Calculated properties

| Compound | Space group | System | Method | Remark | Result |
|---|---|---|---|---|---|
| orthorhombic ZnSiN2 | Pna21 | Sn substituting for Zn, 1 in 8 | B3PW91 | - | computed gap between filled and empty levels 2.615 eV |
| lanthanum diselenide | C2/m, no. 12 | point defect Sb_Se (next to 4 La and 1 Se), 1 out of 16 | PBEsol0 | - | computed gap between filled and empty levels 0.935 eV; net spin moment of the cell 1 μB; largest spin moment on one atom 0.277 μB |
| Zr2Co12Si7 | P-6 | Sb substituting for Si (site 1 of 3), 1 in 14 | AM05 | - | computed gap between filled and empty levels 0.000 eV |
| La₂CaO₄ | Fd3̄m, no. 227 | point defect N_O, 1 out of 32 | HSE06 | - | computed gap between filled and empty levels 2.265 eV; net spin moment of the cell 1 μB |
| Cu2ZnGeTe4 | I-42m | V substituting for Zn, 1 in 5 | r²SCAN | doubtful: the moment doesn't fit the electron count, so bands are partly filled on this k-mesh | computed gap between filled and empty levels 0.000 eV |
| L12 SnPd₃ | - | point defect Mg_Sn, 1 out of 8 | HSE06 | - | computed gap between filled and empty levels 0.000 eV |
| monoclinic gallium(III) sulfide | - | point defect Cd_Ga (site 2 of 2), 1 out of 12 | HISS | - | computed gap between filled and empty levels 0.000 eV |
| Ga₂InB₂As₅ | Cm, no. 8 | - | r²SCAN | - | computed gap between filled and empty levels 0.000 eV |
| W₄Zn₃MgO₁₆ | P2, no. 3 | neutral point defect Va_O (site 1 of 8), supercell of 24 atoms | M08-HX | - | computed gap between filled and empty levels 3.878 eV; net spin moment of the cell 2 μB; largest spin moment on one atom 1.322 μB |
| HgCuAgGeTe₄ | I4̄, no. 82 | neutral point defect Va_Ag, supercell of 32 atoms | r2SCAN+SOC | - | computed gap between filled and empty levels 0.000 eV |
| In5GaAs6 | P3m1 | neutral As vacancy (site 3 of 6), 36-atom cell | r²SCAN | - | computed gap between filled and empty levels 0.000 eV |
| GaInSTe | P6̄m2, no. 187 | point defect Sb_Te, 1 out of 8 | TPSSh | - | computed gap between filled and empty levels 0.000 eV |
| LiSbS | P2₁/m, no. 11 | - | HISS | - | computed gap between filled and empty levels 0.000 eV |
| HgTe | P3221 | Co substituting for Hg, 16.7% Co | MS0 | - | computed gap between filled and empty levels 0.000 eV |
| Sn₃HfSe₈ | P1̄, no. 2 | point defect S_Se (site 1 of 4), 1 out of 16 | rVV10 | - | computed gap between filled and empty levels 0.000 eV |
| PtSnSe₄ | P3̄m1, no. 164 | neutral point defect Va_Pt, supercell of 48 atoms | LDA | - | computed gap between filled and empty levels 0.000 eV |
| AlGaIn₅P₇ | R3m, no. 160 | neutral point defect Al_P (site 3 of 7), supercell of 42 atoms | r²SCAN | - | computed gap between filled and empty levels 0.000 eV |
| skutterudite rhodium triarsenide | - | point defect Co_Rh, 1 out of 8 | HSE06 | - | computed gap between filled and empty levels 0.111 eV |
| VMgO₂ | C2/m, no. 12 | point defect Y_Mg, 1 out of 8 | r2SCAN+rVV10 | - | computed gap between filled and empty levels 0.000 eV |
| Mg2SiO4 | P-3m1 | Pd substituting for Mg (site 1 of 2), 1 in 8 | PBEsol | - | computed gap between filled and empty levels 0.368 eV |
| RbMo3S3 | P63/m | Rb-site K, 1 in 4 | HSE12s | doubtful: the cell isn't fully relaxed | computed gap between filled and empty levels 0.059 eV |
| VGa₄O₈ | C2/m, no. 12 | - | GW (G0W0 from r2SCAN) | - | computed gap between filled and empty levels 2.384 eV |
| ZnHg₂CdTe₄ | P4̄m2, no. 115 | point defect Sb_Cd, 1 out of 4 | vdW-DF2 | - | computed gap between filled and empty levels 0.000 eV |
| LiNbO3-type zinc metagermanate | - | point defect Rh_Zn, 1 out of 8 | PBEsol | - | computed gap between filled and empty levels 0.000 eV |
| Sn₃GeSi₆ | Cm, no. 8 | neutral point defect Va_Si (site 2 of 6), supercell of 30 atoms | r²SCAN | doubtful: a label or description may not fit the structure that was computed | computed gap between filled and empty levels 0.000 eV |
| B₄P₂AsSb | P4̄m2, no. 115 | neutral point defect Va_As, supercell of 32 atoms | HSE06 | doubtful: the moment doesn't fit the electron count, so bands are partly filled on this k-mesh | computed gap between filled and empty levels 0.000 eV; net spin moment of the cell 1.5 μB; largest spin moment on one atom 0.152 μB |
| Ag₂K₃RbSb₂ | Pm, no. 6 | neutral point defect Sb_Ag, supercell of 32 atoms | HSE06 | - | computed gap between filled and empty levels 0.000 eV |
| US₂O₉ | P1̄, no. 2 | point defect N_O (site 1 of 9), 1 out of 18 | r2SCAN0 | - | computed gap between filled and empty levels 3.978 eV; net spin moment of the cell 1 μB; largest spin moment on one atom 0.477 μB |
| MnNaRb₂O₄ | P2₁/m, no. 11 | point defect Ru_Mn, 1 out of 4 | PBEsol | - | computed gap between filled and empty levels 0.284 eV |
| Ga₃InSb₄ | Pm, no. 6 | point defect Si_Ga (site 2 of 3), 1 out of 12 | HSE06 | - | computed gap between filled and empty levels 0.000 eV |
| PbMgF₆ | R3̄, no. 148 | - | evGW0@r2SCAN | - | computed gap between filled and empty levels 7.296 eV |
| sphalerite zinc selenide | - | point defect Fe_Zn, 1 out of 27 | DD-r2SCANH | - | computed gap between filled and empty levels 2.770 eV; net spin moment of the cell 4 μB; largest spin moment on one atom 3.527 μB |